Simulation summary

Within PET-MAD-S 1.6 (machine-learned potential), HfMo4CN4 in Imm2 (remark: without LO-TO splitting) is found to have a highest optical phonon frequency at Γ of 665 cm^-1.